Relaxed structures from a DFT study of these cases:
- the reaction Al* + N2H4(g) → Al(N2H4)* at a top Al atom (originally bonded to 3 F and 3 O) on fluorinated α-Al2O3(0001), with 10.2 F per nm²
- the reaction Al(N2H4)* + 3 F* → Al vacancy + AlF3(N2H4)(g) at a top Al atom (originally bonded to 3 F and 3 O) on fluorinated α-Al2O3(0001), with 10.2 F per nm²
- the reaction Al* + 3 F* → Al vacancy + AlF3(g) at a top Al atom (originally bonded to 3 F and 3 O) on fluorinated α-Al2O3(0001), with 10.2 F per nm²
- the reaction Al* + 3 F* + N2H4(g) → Al vacancy + AlF3(N2H4)(g) at a top Al atom (originally bonded to 3 F and 3 O) on fluorinated α-Al2O3(0001), with 10.2 F per nm²
- a top Al atom (originally bonded to 3 F and 3 O) carrying 1 N2H4 on fluorinated α-Al2O3(0001), with 10.2 F per nm²

They can include metastable forms and reference structures, such as a clean host or a free molecule. Learned potentials proposed many of the starting structures, and made any amorphous part.

A slab (Al56F28H4N2O70), relaxed in r2SCAN+rVV10 with the first 42 atoms held:
160
Lattice="12.5758 0 0 -6.2879 10.891 0 0 0 30" pbc="T T F"
F 8.126 1.446 6.001
F 3.639 3.002 6.001
F -0.848 4.56 6
F 7.23 6.113 6.001
F 2.74 7.672 6
F -1.755 9.225 6
F 6.331 10.783 6
Al 0.031 0.167 7.603
Al 8.114 1.724 7.604
Al 3.624 3.28 7.603
Al -0.867 4.836 7.604
Al 7.217 6.391 7.604
Al 2.726 7.947 7.604
Al -1.766 9.503 7.603
F 8.436 0.029 8.319
F 3.944 1.584 8.319
F -0.547 3.14 8.318
F 7.538 4.697 8.318
F 3.046 6.253 8.318
F -1.445 7.808 8.318
F 6.639 9.364 8.318
O 11.106 0.622 8.385
O 1.325 1.072 8.357
O 6.614 2.178 8.385
O 9.409 2.628 8.357
O 2.123 3.734 8.385
O 4.918 4.184 8.357
O -2.368 5.29 8.385
O 0.427 5.74 8.357
O 5.716 6.846 8.385
O -4.065 7.295 8.357
O 1.225 8.402 8.385
O 4.02 8.852 8.357
O -3.267 9.957 8.384
O -0.472 10.407 8.357
Al 5.508 1.033 9.221
Al 1.017 2.589 9.221
Al 9.102 4.145 9.221
Al 4.61 5.701 9.221
Al 0.118 7.257 9.221
Al -4.372 8.813 9.221
Al 3.712 10.369 9.221
Al 2.664 0.472 9.543
Al 10.744 2.024 9.545
Al 6.255 3.581 9.544
Al 1.765 5.137 9.54
Al -2.728 6.692 9.543
Al 5.359 8.25 9.541
Al 0.866 9.807 9.542
O 4.29 0.106 10.467
O 6.814 0.521 10.488
O 9.607 0.898 10.472
O -0.202 1.664 10.47
O 2.321 2.084 10.486
O 5.119 2.454 10.464
O 7.882 3.223 10.468
O 10.406 3.635 10.486
O 0.627 4.012 10.467
O 3.386 4.785 10.456
O 5.918 5.2 10.48
O 8.713 5.568 10.47
O -1.101 6.332 10.468
O 1.421 6.75 10.489
O 4.222 7.128 10.467
O 6.986 7.89 10.469
O -3.067 8.306 10.49
O -0.269 8.678 10.467
O 2.492 9.445 10.47
O 5.018 9.861 10.489
O -4.76 10.235 10.47
Al 0.016 0.01 11.295
Al 8.092 1.568 11.308
Al 3.611 3.13 11.296
Al -0.885 4.672 11.29
Al 7.2 6.23 11.297
Al 2.71 7.79 11.291
Al -1.777 9.346 11.289
Al 5.375 1.034 11.829
Al 0.892 2.581 11.822
Al 8.956 4.136 11.827
Al 4.481 5.704 11.812
Al -0.01 7.25 11.815
Al -4.504 8.812 11.82
Al 3.576 10.368 11.82
O 11.152 0.511 12.632
O 3.857 1.689 12.635
O 6.674 2.059 12.621
O 2.171 3.622 12.631
O 4.687 4.066 12.609
O -2.321 5.176 12.627
O 2.967 6.367 12.644
O 5.766 6.747 12.628
O -1.522 7.914 12.648
O 1.272 8.291 12.631
O -3.219 9.852 12.641
O 8.356 0.134 12.667
O 1.106 0.926 12.657
O 9.187 2.482 12.652
O -0.624 3.245 12.651
O 7.448 4.803 12.66
O 0.205 5.594 12.653
O 8.291 7.155 12.652
O 3.798 8.713 12.653
O 6.562 9.473 12.658
O -0.695 10.263 12.657
Al 2.754 0.58 13.597
Al 10.804 2.122 13.576
Al 6.283 3.665 13.615
Al 1.844 5.226 13.564
Al -2.661 6.785 13.566
Al 5.423 8.348 13.582
Al 0.934 9.904 13.582
Al 12.463 0.009 13.885
Al 7.934 1.558 13.913
Al 3.508 3.114 13.896
Al -1.013 4.658 13.881
Al 7.069 6.226 13.887
Al 2.587 7.78 13.88
Al -1.913 9.345 13.877
F 5.079 2.674 14.636
O 2.378 1.977 14.737
O 10.457 3.528 14.735
O 5.966 5.114 14.745
O 1.483 6.633 14.733
O -3.002 8.188 14.733
O 5.067 9.758 14.745
O 6.863 0.396 14.782
F 9.532 1.009 14.813
O -0.425 1.519 14.763
O 7.671 3.082 14.768
F 0.547 4.118 14.818
O 3.166 4.638 14.755
F 8.642 5.684 14.806
O -1.325 6.169 14.763
F 4.149 7.237 14.798
O 6.773 7.749 14.77
F -0.339 8.766 14.783
O 2.269 9.282 14.77
F -4.841 10.346 14.82
O -2.208 10.833 14.808
Al 0.875 2.425 15.505
Al 8.956 3.987 15.51
Al 4.46 5.528 15.52
Al -0.024 7.074 15.463
Al -4.504 8.658 15.488
Al 3.556 10.21 15.501
Al 5.412 0.591 15.797
F 5.213 1.831 16.895
F 0.849 2.638 17.123
F 8.968 4.251 17.12
F 4.411 5.847 17.119
F -0.079 7.45 17.067
F -4.39 8.954 17.099
F 3.455 10.458 17.114
H -0.479 9.234 17.212
N -0.667 10.233 17.316
H -2.574 9.802 17.82
H 0.129 10.561 17.865
H 4.216 0.398 18.271
N -1.803 10.308 18.253

A slab (Al56F28H4N2O70), relaxed in r2SCAN+rVV10 with the first 42 atoms held:
160
Lattice="12.5758 0 0 -6.2879 10.891 0 0 0 30" pbc="T T F"
F 8.126 1.446 6.001
F 3.639 3.002 6.001
F -0.848 4.56 6
F 7.23 6.113 6.001
F 2.74 7.672 6
F -1.755 9.225 6
F 6.331 10.783 6
Al 0.031 0.167 7.603
Al 8.114 1.724 7.604
Al 3.624 3.28 7.603
Al -0.867 4.836 7.604
Al 7.217 6.391 7.604
Al 2.726 7.947 7.604
Al -1.766 9.503 7.603
F 8.436 0.029 8.319
F 3.944 1.584 8.319
F -0.547 3.14 8.318
F 7.538 4.697 8.318
F 3.046 6.253 8.318
F -1.445 7.808 8.318
F 6.639 9.364 8.318
O 11.106 0.622 8.385
O 1.325 1.072 8.357
O 6.614 2.178 8.385
O 9.409 2.628 8.357
O 2.123 3.734 8.385
O 4.918 4.184 8.357
O -2.368 5.29 8.385
O 0.427 5.74 8.357
O 5.716 6.846 8.385
O -4.065 7.295 8.357
O 1.225 8.402 8.385
O 4.02 8.852 8.357
O -3.267 9.957 8.384
O -0.472 10.407 8.357
Al 5.508 1.033 9.221
Al 1.017 2.589 9.221
Al 9.102 4.145 9.221
Al 4.61 5.701 9.221
Al 0.118 7.257 9.221
Al -4.372 8.813 9.221
Al 3.712 10.369 9.221
Al 2.662 0.468 9.543
Al 10.748 2.025 9.543
Al 6.259 3.584 9.537
Al 1.764 5.14 9.54
Al -2.729 6.693 9.546
Al 5.357 8.249 9.546
Al 0.866 9.804 9.542
O 4.291 0.104 10.466
O 6.814 0.522 10.484
O 9.612 0.903 10.471
O -0.203 1.665 10.473
O 2.317 2.083 10.479
O 5.123 2.455 10.455
O 7.886 3.223 10.466
O 10.408 3.638 10.491
O 0.625 4.012 10.467
O 3.388 4.782 10.455
O 5.92 5.194 10.484
O 8.711 5.567 10.474
O -1.102 6.333 10.471
O 1.422 6.752 10.49
O 4.222 7.125 10.47
O 6.984 7.889 10.473
O -3.069 8.303 10.491
O -0.27 8.679 10.469
O 2.492 9.448 10.465
O 5.019 9.865 10.487
O -4.762 10.234 10.473
Al 0.015 0.005 11.303
Al 8.097 1.565 11.29
Al 3.612 3.125 11.263
Al -0.882 4.68 11.294
Al 7.197 6.233 11.307
Al 2.71 7.796 11.306
Al -1.782 9.34 11.298
Al 5.378 1.024 11.816
Al 0.883 2.585 11.817
Al 8.966 4.142 11.821
Al 4.476 5.708 11.819
Al -0.004 7.257 11.824
Al -4.515 8.805 11.832
Al 3.583 10.365 11.821
O 11.157 0.518 12.639
O 3.847 1.693 12.598
O 6.678 2.063 12.6
O 2.162 3.633 12.623
O 4.689 4.054 12.616
O -2.325 5.181 12.638
O 2.965 6.361 12.641
O 5.772 6.724 12.636
O 1.278 8.291 12.64
O 3.796 8.723 12.638
O -3.218 9.847 12.635
O 8.359 0.137 12.654
O 1.104 0.93 12.656
O 9.191 2.49 12.659
O -0.625 3.25 12.663
O 7.456 4.795 12.67
O 0.204 5.596 12.655
O 8.291 7.147 12.661
O -1.519 7.923 12.655
O 6.552 9.465 12.672
O -0.69 10.265 12.657
Al 2.748 0.573 13.562
Al 10.814 2.122 13.585
Al 6.297 3.651 13.562
Al 1.848 5.247 13.577
Al -2.657 6.806 13.573
Al 5.391 8.323 13.633
Al 0.941 9.9 13.589
Al 3.486 3.11 13.831
Al 7.964 1.55 13.876
Al -1.011 4.681 13.886
Al 7.048 6.216 13.907
Al 2.614 7.776 13.912
Al -1.906 9.357 13.901
Al 6.177 10.89 13.896
F 5.061 2.579 14.61
O 6.872 0.432 14.749
O 2.396 1.976 14.717
O 1.477 6.638 14.735
F 4.174 7.3 14.722
O -3.011 8.207 14.742
O 4.078 0.001 14.756
F 9.544 1.019 14.801
O -0.41 1.525 14.781
O 7.653 3.054 14.768
O 10.464 3.538 14.756
F 0.541 4.123 14.829
O 3.165 4.595 14.772
O 5.983 5.045 14.776
F 8.632 5.672 14.84
O -1.324 6.192 14.765
O 6.777 7.735 14.778
F -0.342 8.787 14.816
O 2.272 9.301 14.772
O 5.071 9.773 14.761
F -4.834 10.351 14.822
Al 0.899 2.439 15.477
Al 8.945 3.985 15.478
Al -0.021 7.097 15.511
Al -4.516 8.657 15.513
Al 3.561 10.209 15.52
Al 5.407 0.702 15.696
Al 4.516 5.186 15.713
H 6.498 2.788 16.747
N 5.591 2.37 16.981
N 4.642 3.483 17.047
F 1.122 2.7 17.087
H 3.705 3.076 17.1
F 8.72 4.095 17.104
F 4.361 6.1 17.08
F -0.029 7.243 17.136
F -4.538 8.906 17.127
F 3.52 10.54 17.12
F -0.806 10.681 17.089
H 5.675 1.941 17.903
H 4.783 3.976 17.93

A slab (Al56F28H4N2O70), relaxed in r2SCAN+rVV10 with the first 42 atoms held:
160
Lattice="12.5758 0 0 -6.2879 10.891 0 0 0 30" pbc="T T F"
F 8.126 1.446 6.001
F 3.639 3.002 6.001
F -0.848 4.56 6
F 7.23 6.113 6.001
F 2.74 7.672 6
F -1.755 9.225 6
F 6.331 10.783 6
Al 0.031 0.167 7.603
Al 8.114 1.724 7.604
Al 3.624 3.28 7.603
Al -0.867 4.836 7.604
Al 7.217 6.391 7.604
Al 2.726 7.947 7.604
Al -1.766 9.503 7.603
F 8.436 0.029 8.319
F 3.944 1.584 8.319
F -0.547 3.14 8.318
F 7.538 4.697 8.318
F 3.046 6.253 8.318
F -1.445 7.808 8.318
F 6.639 9.364 8.318
O 11.106 0.622 8.385
O 1.325 1.072 8.357
O 6.614 2.178 8.385
O 9.409 2.628 8.357
O 2.123 3.734 8.385
O 4.918 4.184 8.357
O -2.368 5.29 8.385
O 0.427 5.74 8.357
O 5.716 6.846 8.385
O -4.065 7.295 8.357
O 1.225 8.402 8.385
O 4.02 8.852 8.357
O -3.267 9.957 8.384
O -0.472 10.407 8.357
Al 5.508 1.033 9.221
Al 1.017 2.589 9.221
Al 9.102 4.145 9.221
Al 4.61 5.701 9.221
Al 0.118 7.257 9.221
Al -4.372 8.813 9.221
Al 3.712 10.369 9.221
Al 2.665 0.471 9.543
Al 10.745 2.025 9.545
Al 6.255 3.581 9.544
Al 1.763 5.137 9.54
Al -2.728 6.692 9.543
Al 5.359 8.25 9.541
Al 0.866 9.806 9.543
O 4.29 0.107 10.468
O 6.814 0.522 10.488
O 9.609 0.9 10.472
O -0.202 1.664 10.471
O 2.321 2.083 10.485
O 5.119 2.454 10.464
O 7.881 3.221 10.47
O 10.405 3.634 10.488
O 0.625 4.01 10.466
O 3.386 4.784 10.457
O 5.918 5.199 10.482
O 8.711 5.566 10.469
O -1.103 6.332 10.467
O 1.422 6.749 10.488
O 4.221 7.127 10.466
O 6.985 7.891 10.469
O -3.068 8.307 10.49
O -0.269 8.678 10.466
O 2.495 9.445 10.469
O 5.019 9.862 10.49
O -4.759 10.236 10.469
Al 0.019 0.01 11.297
Al 8.094 1.565 11.304
Al 3.609 3.127 11.288
Al -0.887 4.673 11.291
Al 7.201 6.232 11.294
Al 2.708 7.79 11.295
Al -1.777 9.346 11.294
Al 5.373 1.029 11.832
Al 0.886 2.583 11.822
Al 8.955 4.137 11.826
Al 4.478 5.706 11.81
Al -0.013 7.252 11.817
Al -4.498 8.812 11.82
Al 3.581 10.366 11.822
O 11.156 0.513 12.634
O 3.859 1.696 12.638
O 6.665 2.061 12.627
O 2.165 3.624 12.627
O 4.685 4.064 12.611
O -2.328 5.177 12.629
O 0.199 5.593 12.645
O 2.971 6.367 12.65
O 5.762 6.746 12.628
O 8.29 7.15 12.649
O -1.528 7.915 12.642
O 1.28 8.29 12.621
O -3.215 9.854 12.639
O 8.357 0.134 12.658
O 1.109 0.933 12.663
O 9.18 2.485 12.66
O -0.63 3.247 12.656
O 7.447 4.799 12.663
O 3.805 8.707 12.657
O 6.569 9.48 12.651
O -0.692 10.259 12.654
Al 2.761 0.577 13.602
Al 10.802 2.122 13.58
Al 6.276 3.663 13.604
Al 1.828 5.236 13.563
Al -2.658 6.792 13.571
Al 5.436 8.358 13.57
Al 0.94 9.892 13.577
Al 12.471 0.012 13.89
Al 7.933 1.551 13.904
Al 3.499 3.121 13.877
Al -1.02 4.671 13.884
Al 7.069 6.229 13.883
Al 2.581 7.773 13.89
Al -1.914 9.337 13.888
O 2.386 1.984 14.746
F 5.05 2.708 14.691
O 10.453 3.533 14.744
O 3.148 4.637 14.746
O 5.965 5.112 14.739
O 1.464 6.637 14.721
O -3.02 8.192 14.732
O 5.072 9.757 14.736
O 6.88 0.384 14.766
F 9.534 1.013 14.803
O -0.426 1.522 14.773
O 7.649 3.068 14.782
F 0.537 4.122 14.814
F 8.632 5.676 14.822
O -1.329 6.184 14.757
O 6.767 7.749 14.756
F -0.332 8.746 14.765
O 2.283 9.283 14.764
F -4.833 10.353 14.816
O -2.198 10.849 14.794
F 4.129 7.218 14.865
Al 0.871 2.439 15.494
Al 8.947 3.986 15.499
Al 4.449 5.52 15.495
Al -0.03 7.078 15.523
Al -4.516 8.655 15.511
Al 3.565 10.21 15.502
Al 5.469 0.38 15.832
H 6.067 2.685 16.737
H 3.577 2.31 16.779
F -0.689 10.091 16.988
N 5.525 1.892 17.089
F 0.975 2.69 17.106
F 8.833 4.155 17.122
F 4.472 5.504 17.137
F 0.001 7.162 17.147
F -4.556 8.903 17.121
F 3.525 10.497 17.108
N 4.211 2.274 17.571
H 6.019 1.522 17.901
H 4.262 3.209 17.966

A slab (Al56F28H4N2O70), relaxed in r2SCAN+rVV10 with the first 42 atoms held:
160
Lattice="12.5758 0 0 -6.2879 10.891 0 0 0 30" pbc="T T F"
F 8.126 1.446 6.001
F 3.639 3.002 6.001
F -0.848 4.56 6
F 7.23 6.113 6.001
F 2.74 7.672 6
F -1.755 9.225 6
F 6.331 10.783 6
Al 0.031 0.167 7.603
Al 8.114 1.724 7.604
Al 3.624 3.28 7.603
Al -0.867 4.836 7.604
Al 7.217 6.391 7.604
Al 2.726 7.947 7.604
Al -1.766 9.503 7.603
F 8.436 0.029 8.319
F 3.944 1.584 8.319
F -0.547 3.14 8.318
F 7.538 4.697 8.318
F 3.046 6.253 8.318
F -1.445 7.808 8.318
F 6.639 9.364 8.318
O 11.106 0.622 8.385
O 1.325 1.072 8.357
O 6.614 2.178 8.385
O 9.409 2.628 8.357
O 2.123 3.734 8.385
O 4.918 4.184 8.357
O -2.368 5.29 8.385
O 0.427 5.74 8.357
O 5.716 6.846 8.385
O -4.065 7.295 8.357
O 1.225 8.402 8.385
O 4.02 8.852 8.357
O -3.267 9.957 8.384
O -0.472 10.407 8.357
Al 5.508 1.033 9.221
Al 1.017 2.589 9.221
Al 9.102 4.145 9.221
Al 4.61 5.701 9.221
Al 0.118 7.257 9.221
Al -4.372 8.813 9.221
Al 3.712 10.369 9.221
Al 2.664 0.471 9.543
Al 10.746 2.025 9.544
Al 6.254 3.58 9.543
Al 1.764 5.137 9.54
Al -2.728 6.693 9.543
Al 5.359 8.25 9.542
Al 0.866 9.806 9.541
O 4.289 0.107 10.469
O 6.814 0.522 10.485
O 9.61 0.9 10.47
O -0.202 1.665 10.471
O 2.32 2.083 10.486
O 5.118 2.454 10.464
O 7.881 3.222 10.469
O 10.404 3.635 10.489
O 0.625 4.011 10.466
O 3.386 4.784 10.457
O 5.918 5.198 10.482
O 8.711 5.567 10.47
O -1.103 6.332 10.468
O 1.422 6.748 10.487
O 4.221 7.127 10.466
O 6.986 7.89 10.47
O -3.068 8.307 10.491
O -0.27 8.678 10.465
O 2.495 9.445 10.467
O 5.019 9.862 10.49
O -4.759 10.235 10.47
Al 0.019 0.011 11.298
Al 8.094 1.564 11.298
Al 3.608 3.127 11.292
Al -0.886 4.674 11.292
Al 7.2 6.232 11.296
Al 2.708 7.79 11.292
Al -1.777 9.346 11.296
Al 5.371 1.03 11.831
Al 0.887 2.583 11.823
Al 8.957 4.138 11.826
Al 4.478 5.705 11.81
Al -0.013 7.252 11.816
Al -4.498 8.812 11.823
Al 3.583 10.365 11.819
O 11.156 0.513 12.633
O 3.858 1.699 12.639
O 6.664 2.062 12.623
O 2.165 3.626 12.628
O 4.684 4.063 12.614
O -2.329 5.178 12.633
O 0.199 5.594 12.646
O 2.969 6.367 12.648
O 5.763 6.743 12.627
O -1.526 7.918 12.644
O 1.279 8.29 12.618
O -3.216 9.855 12.642
O 8.359 0.134 12.65
O 1.107 0.93 12.66
O 9.18 2.486 12.659
O -0.63 3.248 12.655
O 7.449 4.797 12.665
O 8.291 7.148 12.654
O 3.805 8.708 12.653
O 6.567 9.478 12.655
O -0.692 10.26 12.651
Al 2.758 0.581 13.603
Al 10.805 2.121 13.58
Al 6.271 3.663 13.596
Al 1.829 5.236 13.566
Al -2.654 6.797 13.571
Al 5.432 8.355 13.573
Al 0.941 9.892 13.57
Al 12.47 0.011 13.891
Al 7.938 1.549 13.891
Al 3.492 3.119 13.888
Al -1.017 4.672 13.886
Al 7.068 6.225 13.886
Al 2.581 7.775 13.885
Al -1.913 9.345 13.893
O 2.375 1.983 14.742
F 5.044 2.698 14.702
O 10.453 3.533 14.744
O 3.151 4.642 14.749
O 5.963 5.105 14.737
O 1.465 6.641 14.721
O -3.019 8.195 14.736
O 5.07 9.758 14.74
O 6.888 0.383 14.752
F 9.535 1.016 14.797
O -0.427 1.523 14.769
O 7.642 3.061 14.778
F 0.538 4.123 14.815
F 8.625 5.666 14.848
O -1.329 6.185 14.76
F 4.135 7.228 14.842
O 6.764 7.745 14.755
F -0.333 8.753 14.768
O 2.282 9.284 14.759
F -4.834 10.349 14.823
O -2.192 10.864 14.788
Al 0.87 2.435 15.505
Al 8.945 3.975 15.496
Al 4.451 5.533 15.495
Al -0.029 7.084 15.52
Al -4.521 8.649 15.512
Al 3.56 10.213 15.499
Al 5.477 0.435 15.813
H 6.372 2.627 16.506
N 5.801 1.957 17.025
F -0.732 10.148 16.984
F 0.892 2.672 17.12
F 8.791 4.031 17.128
F 4.478 5.6 17.129
F -0.007 7.202 17.142
F -4.575 8.877 17.125
F 3.488 10.517 17.103
H 4.972 2.474 17.319
H 6.652 0.577 18.211
N 6.5 1.58 18.248
H 7.396 2.056 18.251

A slab (Al56F28H4N2O70), relaxed in r2SCAN+rVV10 with the first 42 atoms held:
160
Lattice="12.5758 0 0 -6.2879 10.891 0 0 0 30" pbc="T T F"
F 8.126 1.446 6.001
F 3.639 3.002 6.001
F -0.848 4.56 6
F 7.23 6.113 6.001
F 2.74 7.672 6
F -1.755 9.225 6
F 6.331 10.783 6
Al 0.031 0.167 7.603
Al 8.114 1.724 7.604
Al 3.624 3.28 7.603
Al -0.867 4.836 7.604
Al 7.217 6.391 7.604
Al 2.726 7.947 7.604
Al -1.766 9.503 7.603
F 8.436 0.029 8.319
F 3.944 1.584 8.319
F -0.547 3.14 8.318
F 7.538 4.697 8.318
F 3.046 6.253 8.318
F -1.445 7.808 8.318
F 6.639 9.364 8.318
O 11.106 0.622 8.385
O 1.325 1.072 8.357
O 6.614 2.178 8.385
O 9.409 2.628 8.357
O 2.123 3.734 8.385
O 4.918 4.184 8.357
O -2.368 5.29 8.385
O 0.427 5.74 8.357
O 5.716 6.846 8.385
O -4.065 7.295 8.357
O 1.225 8.402 8.385
O 4.02 8.852 8.357
O -3.267 9.957 8.384
O -0.472 10.407 8.357
Al 5.508 1.033 9.221
Al 1.017 2.589 9.221
Al 9.102 4.145 9.221
Al 4.61 5.701 9.221
Al 0.118 7.257 9.221
Al -4.372 8.813 9.221
Al 3.712 10.369 9.221
Al 2.671 0.476 9.544
Al 10.751 2.031 9.534
Al 6.247 3.581 9.549
Al 1.766 5.133 9.55
Al -2.728 6.694 9.537
Al 5.36 8.246 9.537
Al 0.867 9.807 9.539
O 4.301 0.107 10.474
O 6.816 0.52 10.491
O 9.615 0.905 10.47
O -0.203 1.669 10.466
O 2.325 2.083 10.494
O 5.122 2.451 10.485
O 7.875 3.227 10.457
O 10.413 3.642 10.481
O 0.625 4.01 10.481
O 3.383 4.776 10.47
O 5.913 5.197 10.474
O 8.712 5.571 10.47
O -1.108 6.339 10.463
O 1.421 6.753 10.487
O 4.22 7.124 10.464
O 6.988 7.892 10.456
O -3.061 8.306 10.481
O -0.265 8.685 10.476
O 2.497 9.44 10.465
O 5.019 9.862 10.483
O -4.749 10.241 10.465
Al 0.032 0.013 11.281
Al 8.084 1.573 11.286
Al 3.607 3.122 11.342
Al -0.891 4.689 11.297
Al 7.184 6.234 11.296
Al 2.715 7.776 11.294
Al -1.781 9.347 11.287
Al 0.9 2.598 11.836
Al 8.933 4.184 11.811
Al 4.471 5.683 11.824
Al -0.006 7.246 11.817
Al -4.481 8.801 11.809
Al 3.594 10.352 11.79
Al 5.377 1.047 11.86
O 8.39 0.144 12.636
O 11.196 0.496 12.609
O 9.176 2.536 12.597
O 4.692 4.055 12.634
O 7.425 4.804 12.644
O 0.198 5.598 12.62
O 5.766 6.737 12.61
O 8.304 7.151 12.621
O 1.286 8.3 12.632
O 3.802 8.707 12.647
O 6.582 9.473 12.611
O -3.183 9.847 12.611
O 1.082 0.96 12.664
O 3.86 1.665 12.677
O 6.695 2.046 12.667
O -0.637 3.215 12.687
O 2.183 3.597 12.667
O -2.314 5.138 12.662
O 2.962 6.358 12.661
O -1.506 7.91 12.657
O -0.666 10.279 12.71
Al 10.73 2.077 13.389
Al 5.462 8.328 13.535
Al 0.974 9.902 13.52
Al 2.687 0.532 13.585
Al 1.816 5.205 13.624
Al -2.675 6.78 13.608
Al 6.275 3.669 13.66
Al 8.049 1.632 13.905
Al -0.976 4.66 13.907
Al 7.099 6.235 13.885
Al 2.606 7.776 13.891
Al -1.874 9.312 13.874
Al 6.243 10.844 13.887
Al 3.516 3.082 13.974
F 7.024 0.399 14.711
O 9.663 1.125 14.697
F 5.095 2.74 14.739
F 0.57 4.296 14.726
F 8.684 5.681 14.691
O 1.481 6.686 14.737
O 6.795 7.776 14.709
O -3.004 8.228 14.722
O 5.087 9.707 14.683
F -2.221 10.79 14.731
O 2.487 1.905 14.831
O 7.704 3.133 14.784
O 3.17 4.642 14.786
O 5.99 5.149 14.764
O -1.323 6.187 14.764
F 4.146 7.236 14.829
O 2.287 9.317 14.786
O 10.546 3.475 14.913
F -0.332 8.821 14.854
O -4.805 10.498 14.853
O -0.395 1.394 15.028
Al 3.605 10.324 15.284
Al 4.471 5.543 15.51
Al -0.032 7.105 15.488
Al -4.527 8.772 15.46
Al 8.911 4.002 15.713
Al 1.258 1.261 15.872
Al 10.749 1.925 16.041
H 0.623 3.782 16.412
F 10.402 0.206 16.803
F 9.344 2.574 16.874
N 0.722 2.948 16.988
F 8.913 5.002 17.033
F 4.37 5.741 17.138
F 0.006 7.161 17.129
F -4.509 8.716 17.1
F 1.165 0.538 17.386
N -0.586 2.579 17.51
H 1.35 3.151 17.763
H -0.402 1.777 18.12
H -0.986 3.334 18.069

A slab (Al56F28H4N2O70), relaxed in r2SCAN+rVV10 with the first 42 atoms held:
160
Lattice="12.5758 0 0 -6.2879 10.891 0 0 0 30" pbc="T T F"
F 8.126 1.446 6.001
F 3.639 3.002 6.001
F -0.848 4.56 6
F 7.23 6.113 6.001
F 2.74 7.672 6
F -1.755 9.225 6
F 6.331 10.783 6
Al 0.031 0.167 7.603
Al 8.114 1.724 7.604
Al 3.624 3.28 7.603
Al -0.867 4.836 7.604
Al 7.217 6.391 7.604
Al 2.726 7.947 7.604
Al -1.766 9.503 7.603
F 8.436 0.029 8.319
F 3.944 1.584 8.319
F -0.547 3.14 8.318
F 7.538 4.697 8.318
F 3.046 6.253 8.318
F -1.445 7.808 8.318
F 6.639 9.364 8.318
O 11.106 0.622 8.385
O 1.325 1.072 8.357
O 6.614 2.178 8.385
O 9.409 2.628 8.357
O 2.123 3.734 8.385
O 4.918 4.184 8.357
O -2.368 5.29 8.385
O 0.427 5.74 8.357
O 5.716 6.846 8.385
O -4.065 7.295 8.357
O 1.225 8.402 8.385
O 4.02 8.852 8.357
O -3.267 9.957 8.384
O -0.472 10.407 8.357
Al 5.508 1.033 9.221
Al 1.017 2.589 9.221
Al 9.102 4.145 9.221
Al 4.61 5.701 9.221
Al 0.118 7.257 9.221
Al -4.372 8.813 9.221
Al 3.712 10.369 9.221
Al 2.672 0.476 9.541
Al 10.751 2.032 9.536
Al 6.249 3.583 9.544
Al -2.726 6.693 9.538
Al 5.358 8.246 9.538
Al 0.868 9.805 9.539
Al 1.764 5.133 9.553
O 4.302 0.103 10.471
O 6.817 0.518 10.488
O 9.617 0.905 10.471
O -0.203 1.67 10.468
O 2.324 2.082 10.492
O 5.125 2.452 10.474
O 7.876 3.229 10.452
O 10.414 3.643 10.485
O 0.622 4.009 10.486
O 3.383 4.779 10.466
O 5.912 5.199 10.47
O 8.714 5.573 10.47
O -1.108 6.336 10.47
O 1.419 6.751 10.489
O 4.218 7.126 10.466
O 6.987 7.893 10.459
O -3.061 8.305 10.481
O -0.265 8.683 10.475
O 2.497 9.441 10.465
O 5.019 9.865 10.488
O -4.749 10.241 10.467
Al 0.031 0.016 11.281
Al 8.083 1.577 11.283
Al 3.61 3.124 11.328
Al -0.894 4.687 11.316
Al 7.183 6.232 11.294
Al 2.712 7.776 11.298
Al -1.778 9.342 11.286
Al 5.388 1.043 11.845
Al 0.9 2.605 11.84
Al 8.936 4.186 11.81
Al 4.463 5.691 11.826
Al -0.005 7.237 11.823
Al -4.486 8.797 11.809
Al 3.593 10.354 11.793
O 8.387 0.143 12.635
O 11.197 0.508 12.622
O 3.874 1.67 12.646
O 9.171 2.536 12.59
O 4.696 4.057 12.622
O 7.425 4.81 12.632
O 0.199 5.591 12.638
O 5.765 6.743 12.611
O 8.305 7.153 12.626
O 1.283 8.298 12.631
O 3.801 8.712 12.649
O 6.581 9.475 12.624
O -3.185 9.842 12.609
O 1.081 0.958 12.666
O 6.697 2.043 12.65
O -0.633 3.208 12.704
O 2.189 3.602 12.662
O -2.309 5.129 12.673
O 2.956 6.359 12.665
O -1.509 7.906 12.661
O -0.669 10.276 12.705
Al 10.71 2.093 13.403
Al 2.713 0.544 13.526
Al 5.452 8.327 13.546
Al 0.972 9.899 13.52
Al 6.276 3.671 13.642
Al -2.669 6.767 13.611
Al 1.809 5.194 13.659
Al 8.046 1.626 13.9
Al -0.954 4.645 13.947
Al 7.097 6.236 13.878
Al 2.601 7.772 13.893
Al -1.872 9.306 13.876
Al 6.222 10.851 13.888
Al 3.535 3.104 13.951
F 7.019 0.4 14.706
O 9.672 1.123 14.693
F 5.101 2.734 14.717
O 7.689 3.141 14.745
F 8.676 5.679 14.691
O 1.48 6.688 14.749
O 6.797 7.773 14.721
O -3.005 8.224 14.733
O 5.084 9.713 14.694
F -2.232 10.792 14.715
O 2.501 1.914 14.763
F 0.58 4.27 14.775
O 3.192 4.65 14.78
O 5.993 5.148 14.754
O -1.324 6.184 14.774
F 4.154 7.246 14.814
F -0.335 8.821 14.847
O 2.282 9.317 14.78
O 10.533 3.461 14.915
O -4.81 10.5 14.867
O -0.37 1.397 15.111
Al 3.592 10.325 15.29
Al 4.483 5.548 15.518
Al -0.033 7.102 15.502
Al -4.526 8.766 15.457
Al 8.89 3.99 15.687
Al 1.316 1.208 15.762
Al 10.723 1.938 16.103
F 10.35 0.187 16.818
F 9.186 2.54 16.792
F 8.985 4.998 17.012
F 4.447 5.816 17.133
F -0.046 7.21 17.137
F -4.55 8.933 17.095
H -0.211 4.375 17.347
F 1.376 1.361 17.405
N -1.017 2.58 17.771
H -1.787 4.454 17.783
H -0.092 2.188 17.97
N -0.89 4.025 18.017
H 10.974 2.248 18.537
